Relaxed structures from a DFT study of the reaction C2H2(g) → C2H2* (addition to dangling bonds; one C atom bonds to each site) at the two atoms of one dimer (bare Si and bare Si) on otherwise Cl-covered Si(001)-2×1

They can include metastable forms, forms that only their symmetry keeps from distorting, and reference structures, such as a clean host or a free molecule. Many lattices were held, and may come from another functional. Learned potentials proposed many of the starting structures, and made any amorphous part.

A slab (2 C, 14 Cl, 34 H and 112 Si atoms), relaxed in r2SCAN+rVV10 with the first 64 atoms held:
162
Lattice="15.3748 0 0 0 15.3748 0 0 0 25" pbc="T T F"
H 1.922 0.789 6
H 5.766 0.789 6
H 9.609 0.789 6
H 13.453 0.789 6
H 1.922 3.055 6
H 5.766 3.055 6
H 9.609 3.055 6
H 13.453 3.055 6
H 1.922 4.633 6
H 5.766 4.633 6
H 9.609 4.633 6
H 13.453 4.633 6
H 1.922 6.899 6
H 5.766 6.899 6
H 9.609 6.899 6
H 13.453 6.899 6
H 1.922 8.476 6
H 5.766 8.476 6
H 9.609 8.476 6
H 13.453 8.476 6
H 1.922 10.742 6
H 5.766 10.742 6
H 9.609 10.742 6
H 13.453 10.742 6
H 1.922 12.32 6
H 5.766 12.32 6
H 9.609 12.32 6
H 13.453 12.32 6
H 1.922 14.586 6
H 5.766 14.586 6
H 9.609 14.586 6
H 13.453 14.586 6
Si 1.922 1.922 6.968
Si 5.766 1.922 6.968
Si 9.609 1.922 6.968
Si 13.453 1.922 6.968
Si 1.922 5.766 6.968
Si 5.766 5.766 6.968
Si 9.609 5.766 6.968
Si 13.453 5.766 6.968
Si 1.922 9.609 6.968
Si 5.766 9.609 6.968
Si 9.609 9.609 6.968
Si 13.453 9.609 6.968
Si 1.922 13.453 6.968
Si 5.766 13.453 6.968
Si 9.609 13.453 6.968
Si 13.453 13.453 6.968
Si 0 1.922 8.327
Si 3.844 1.922 8.327
Si 7.687 1.922 8.327
Si 11.531 1.922 8.327
Si 0 5.766 8.327
Si 3.844 5.766 8.327
Si 7.687 5.766 8.327
Si 11.531 5.766 8.327
Si 0 9.609 8.327
Si 3.844 9.609 8.327
Si 7.687 9.609 8.327
Si 11.531 9.609 8.327
Si 0 13.453 8.327
Si 3.844 13.453 8.327
Si 7.687 13.453 8.327
Si 11.531 13.453 8.327
Si 3.874 0 9.681
Si 7.654 0.001 9.681
Si 11.558 0 9.682
Si 15.343 0 9.682
Si 3.884 3.846 9.687
Si 7.656 3.843 9.681
Si 11.561 3.842 9.679
Si 15.346 3.844 9.682
Si 3.88 7.687 9.682
Si 7.655 7.688 9.682
Si 11.556 7.688 9.681
Si 15.345 7.688 9.682
Si 3.879 11.53 9.684
Si 7.655 11.531 9.682
Si 11.56 11.532 9.68
Si 15.34 11.528 9.686
Si 1.921 -0.001 10.959
Si 9.605 0.003 10.961
Si 1.926 3.843 10.957
Si 9.609 3.843 10.953
Si 1.925 7.685 10.956
Si 9.607 7.687 10.96
Si 1.922 11.53 10.957
Si 9.61 11.533 10.955
Si 5.764 0.003 11.115
Si 13.452 3.84 11.111
Si 5.775 3.859 11.129
Si 5.767 7.689 11.122
Si 13.45 7.685 11.109
Si 5.77 11.524 11.124
Si 13.444 11.524 11.122
Si 13.45 15.372 11.113
Si 1.923 1.922 12.278
Si 9.603 1.926 12.278
Si 1.931 5.765 12.278
Si 9.581 5.761 12.272
Si 1.927 9.606 12.276
Si 9.566 9.614 12.275
Si 1.92 13.451 12.278
Si 9.598 13.454 12.276
Si 5.768 1.927 12.51
Si 13.451 1.92 12.509
Si 5.807 5.782 12.536
Si 13.454 5.767 12.502
Si 5.794 9.604 12.528
Si 13.438 9.593 12.522
Si 13.447 13.45 12.511
Si 5.764 13.454 12.507
Si 11.427 5.76 13.725
Si 0.092 1.92 13.756
Si 3.752 1.923 13.758
Si 7.778 1.939 13.766
Si 11.435 1.918 13.756
Si 0.094 5.761 13.753
Si 3.766 5.767 13.754
Si 7.818 5.884 13.814
Si 7.799 9.516 13.804
Si 0.092 9.605 13.752
Si 3.76 9.608 13.755
Si 11.398 9.609 13.755
Si 0.088 13.453 13.757
Si 3.749 13.452 13.759
Si 7.773 13.451 13.762
Si 11.428 13.453 13.754
Si 10.798 3.848 14.94
Si 8.379 3.891 14.948
Si 10.587 7.656 14.859
Si 8.358 11.501 14.949
Si 0.711 -0.001 14.969
Si 3.13 0 14.968
Si 8.389 0.006 14.968
Si 10.807 0 14.969
Si 0.716 3.841 14.966
Si 3.135 3.847 14.966
Si 0.723 7.683 14.957
Si 3.141 7.686 14.967
Si 0.711 11.528 14.96
Si 3.13 11.527 14.968
Si 10.775 11.539 14.958
Si 8.196 7.713 15.325
H 12.718 9.056 16.482
C 11.999 8.266 16.568
C 11.21 7.356 16.819
Cl 3.831 0 16.904
Cl 7.691 0 16.905
Cl 11.518 0.008 16.903
Cl 0.01 3.843 16.902
Cl 3.834 3.843 16.903
Cl 7.734 3.884 16.912
Cl 11.516 3.885 16.89
Cl 0.01 7.684 16.905
Cl 3.847 7.687 16.902
Cl 3.822 11.531 16.907
Cl 7.695 11.508 16.904
Cl 15.355 11.507 16.893
Cl 11.49 11.566 16.906
Cl 0.005 15.371 16.903
H 10.737 6.565 17.372

A slab (2 C, 14 Cl, 34 H and 112 Si atoms), relaxed in r2SCAN+rVV10 with the first 64 atoms held:
162
Lattice="15.3748 0 0 0 15.3748 0 0 0 25" pbc="T T F"
H 1.922 0.789 6
H 5.766 0.789 6
H 9.609 0.789 6
H 13.453 0.789 6
H 1.922 3.055 6
H 5.766 3.055 6
H 9.609 3.055 6
H 13.453 3.055 6
H 1.922 4.633 6
H 5.766 4.633 6
H 9.609 4.633 6
H 13.453 4.633 6
H 1.922 6.899 6
H 5.766 6.899 6
H 9.609 6.899 6
H 13.453 6.899 6
H 1.922 8.476 6
H 5.766 8.476 6
H 9.609 8.476 6
H 13.453 8.476 6
H 1.922 10.742 6
H 5.766 10.742 6
H 9.609 10.742 6
H 13.453 10.742 6
H 1.922 12.32 6
H 5.766 12.32 6
H 9.609 12.32 6
H 13.453 12.32 6
H 1.922 14.586 6
H 5.766 14.586 6
H 9.609 14.586 6
H 13.453 14.586 6
Si 1.922 1.922 6.968
Si 5.766 1.922 6.968
Si 9.609 1.922 6.968
Si 13.453 1.922 6.968
Si 1.922 5.766 6.968
Si 5.766 5.766 6.968
Si 9.609 5.766 6.968
Si 13.453 5.766 6.968
Si 1.922 9.609 6.968
Si 5.766 9.609 6.968
Si 9.609 9.609 6.968
Si 13.453 9.609 6.968
Si 1.922 13.453 6.968
Si 5.766 13.453 6.968
Si 9.609 13.453 6.968
Si 13.453 13.453 6.968
Si 0 1.922 8.327
Si 3.844 1.922 8.327
Si 7.687 1.922 8.327
Si 11.531 1.922 8.327
Si 0 5.766 8.327
Si 3.844 5.766 8.327
Si 7.687 5.766 8.327
Si 11.531 5.766 8.327
Si 0 9.609 8.327
Si 3.844 9.609 8.327
Si 7.687 9.609 8.327
Si 11.531 9.609 8.327
Si 0 13.453 8.327
Si 3.844 13.453 8.327
Si 7.687 13.453 8.327
Si 11.531 13.453 8.327
Si 3.875 0 9.683
Si 7.659 0 9.684
Si 11.559 0 9.684
Si 15.342 0 9.683
Si 3.873 3.843 9.68
Si 7.659 3.843 9.681
Si 11.561 3.843 9.68
Si 15.343 3.842 9.68
Si 3.876 7.687 9.681
Si 7.663 7.687 9.687
Si 11.555 7.687 9.687
Si 15.342 7.687 9.682
Si 3.873 11.532 9.679
Si 7.658 11.532 9.68
Si 11.562 11.533 9.679
Si 15.344 11.532 9.679
Si 1.921 0 10.958
Si 9.609 0.001 10.968
Si 1.921 3.842 10.956
Si 9.611 3.848 10.959
Si 1.922 7.687 10.955
Si 9.609 7.687 10.982
Si 1.921 11.532 10.956
Si 9.611 11.53 10.956
Si 5.767 0 11.116
Si 13.45 0 11.117
Si 5.764 3.839 11.109
Si 13.453 3.841 11.111
Si 5.767 7.687 11.114
Si 13.45 7.687 11.115
Si 5.764 11.536 11.108
Si 13.454 11.534 11.11
Si 1.921 1.921 12.278
Si 9.609 1.928 12.283
Si 1.92 5.764 12.273
Si 9.608 5.757 12.298
Si 1.921 9.609 12.273
Si 9.609 9.621 12.291
Si 9.609 13.448 12.282
Si 1.921 13.453 12.278
Si 5.766 1.923 12.512
Si 13.449 1.923 12.513
Si 5.763 5.758 12.502
Si 13.453 5.759 12.506
Si 5.762 9.618 12.499
Si 13.454 9.616 12.504
Si 5.766 13.452 12.511
Si 13.449 13.452 12.513
Si 3.749 5.762 13.75
Si 3.75 9.613 13.749
Si 0.091 1.922 13.758
Si 3.75 1.921 13.758
Si 7.78 1.926 13.765
Si 11.435 1.925 13.769
Si 0.093 5.764 13.753
Si 7.759 5.756 13.769
Si 11.454 5.759 13.771
Si 0.094 9.611 13.753
Si 7.761 9.622 13.761
Si 11.453 9.62 13.764
Si 0.091 13.453 13.758
Si 3.75 13.454 13.758
Si 7.78 13.451 13.765
Si 11.436 13.451 13.768
Si 8.425 7.693 14.905
Si 10.787 7.692 14.915
Si 0.71 0 14.97
Si 3.129 0 14.97
Si 8.397 0.001 14.969
Si 10.815 0.001 14.972
Si 0.711 3.843 14.967
Si 3.129 3.844 14.967
Si 8.397 3.847 14.98
Si 10.816 3.849 14.979
Si 0.713 7.687 14.963
Si 3.138 7.687 14.958
Si 0.712 11.531 14.967
Si 3.13 11.531 14.966
Si 8.398 11.528 14.976
Si 10.816 11.526 14.976
C 8.921 7.716 16.73
C 10.274 7.716 16.735
Cl 0.006 -0.001 16.904
Cl 3.833 0 16.904
Cl 7.692 0 16.904
Cl 11.514 0 16.909
Cl 0.007 3.844 16.902
Cl 3.835 3.846 16.901
Cl 7.697 3.875 16.92
Cl 11.517 3.881 16.92
Cl 3.884 7.686 16.882
Cl 15.36 7.687 16.893
Cl 0.008 11.528 16.902
Cl 3.835 11.527 16.901
Cl 7.695 11.497 16.915
Cl 11.521 11.489 16.915
H 8.308 7.733 17.631
H 10.876 7.73 17.643

A slab (2 C, 14 Cl, 34 H and 112 Si atoms), relaxed in r2SCAN+rVV10 with the first 64 atoms held:
162
Lattice="15.3748 0 0 0 15.3748 0 0 0 25" pbc="T T F"
H 1.922 0.789 6
H 5.766 0.789 6
H 9.609 0.789 6
H 13.453 0.789 6
H 1.922 3.055 6
H 5.766 3.055 6
H 9.609 3.055 6
H 13.453 3.055 6
H 1.922 4.633 6
H 5.766 4.633 6
H 9.609 4.633 6
H 13.453 4.633 6
H 1.922 6.899 6
H 5.766 6.899 6
H 9.609 6.899 6
H 13.453 6.899 6
H 1.922 8.476 6
H 5.766 8.476 6
H 9.609 8.476 6
H 13.453 8.476 6
H 1.922 10.742 6
H 5.766 10.742 6
H 9.609 10.742 6
H 13.453 10.742 6
H 1.922 12.32 6
H 5.766 12.32 6
H 9.609 12.32 6
H 13.453 12.32 6
H 1.922 14.586 6
H 5.766 14.586 6
H 9.609 14.586 6
H 13.453 14.586 6
Si 1.922 1.922 6.968
Si 5.766 1.922 6.968
Si 9.609 1.922 6.968
Si 13.453 1.922 6.968
Si 1.922 5.766 6.968
Si 5.766 5.766 6.968
Si 9.609 5.766 6.968
Si 13.453 5.766 6.968
Si 1.922 9.609 6.968
Si 5.766 9.609 6.968
Si 9.609 9.609 6.968
Si 13.453 9.609 6.968
Si 1.922 13.453 6.968
Si 5.766 13.453 6.968
Si 9.609 13.453 6.968
Si 13.453 13.453 6.968
Si 0 1.922 8.327
Si 3.844 1.922 8.327
Si 7.687 1.922 8.327
Si 11.531 1.922 8.327
Si 0 5.766 8.327
Si 3.844 5.766 8.327
Si 7.687 5.766 8.327
Si 11.531 5.766 8.327
Si 0 9.609 8.327
Si 3.844 9.609 8.327
Si 7.687 9.609 8.327
Si 11.531 9.609 8.327
Si 0 13.453 8.327
Si 3.844 13.453 8.327
Si 7.687 13.453 8.327
Si 11.531 13.453 8.327
Si 3.873 0 9.681
Si 7.653 0 9.681
Si 11.558 0 9.682
Si 15.343 0 9.682
Si 3.884 3.847 9.687
Si 7.656 3.843 9.681
Si 11.561 3.842 9.68
Si 15.346 3.844 9.682
Si 3.88 7.687 9.682
Si 7.655 7.688 9.683
Si 11.556 7.688 9.68
Si 15.345 7.688 9.682
Si 3.879 11.53 9.685
Si 7.656 11.531 9.682
Si 11.56 11.532 9.68
Si 15.341 11.529 9.685
Si 1.921 0 10.96
Si 9.604 0.001 10.96
Si 1.926 3.844 10.957
Si 9.609 3.842 10.955
Si 1.925 7.686 10.955
Si 9.608 7.686 10.961
Si 1.922 11.531 10.957
Si 9.611 11.531 10.957
Si 5.763 0.003 11.115
Si 13.452 3.841 11.111
Si 5.776 3.859 11.13
Si 5.766 7.689 11.122
Si 13.449 7.686 11.108
Si 5.77 11.523 11.124
Si 13.445 11.525 11.121
Si 13.45 15.372 11.113
Si 1.923 1.923 12.278
Si 9.601 1.924 12.277
Si 1.931 5.766 12.279
Si 9.579 5.76 12.274
Si 1.927 9.607 12.276
Si 9.564 9.611 12.279
Si 1.919 13.451 12.28
Si 9.597 13.452 12.276
Si 5.768 1.927 12.51
Si 13.452 1.92 12.508
Si 5.805 5.782 12.538
Si 13.453 5.768 12.502
Si 5.793 9.604 12.528
Si 13.436 9.595 12.521
Si 13.448 13.45 12.511
Si 5.764 13.454 12.507
Si 11.427 5.759 13.725
Si 0.092 1.92 13.757
Si 3.752 1.924 13.759
Si 7.776 1.938 13.766
Si 11.435 1.917 13.752
Si 0.093 5.763 13.752
Si 3.765 5.767 13.757
Si 7.815 5.886 13.816
Si 7.797 9.513 13.807
Si 0.091 9.605 13.75
Si 3.759 9.608 13.755
Si 11.398 9.606 13.757
Si 0.088 13.454 13.761
Si 3.749 13.452 13.758
Si 7.772 13.451 13.764
Si 11.428 13.452 13.752
Si 10.794 3.845 14.937
Si 8.375 3.891 14.946
Si 10.585 7.653 14.865
Si 8.356 11.5 14.949
Si 0.715 0.001 14.971
Si 3.133 0.001 14.967
Si 8.392 0.006 14.97
Si 10.81 0 14.965
Si 0.711 3.843 14.965
Si 3.132 3.848 14.97
Si 0.722 7.685 14.958
Si 3.139 7.688 14.968
Si 0.71 11.526 14.96
Si 3.13 11.527 14.969
Si 10.773 11.539 14.955
Si 8.198 7.712 15.331
C 12.028 8.289 16.548
H 12.69 9.129 16.479
C 11.289 7.333 16.784
Cl 0.018 0.004 16.909
Cl 3.84 0.002 16.901
Cl 11.527 0.011 16.897
Cl 3.829 3.844 16.907
Cl 7.731 3.879 16.91
Cl 11.501 3.862 16.893
Cl 15.366 3.851 16.896
Cl 0.011 7.686 16.906
Cl 3.838 7.694 16.905
Cl 3.82 11.53 16.908
Cl 7.696 11.503 16.905
Cl 15.354 11.5 16.893
Cl 11.479 11.569 16.908
Cl 7.707 15.373 16.911
H 10.889 6.5 17.335
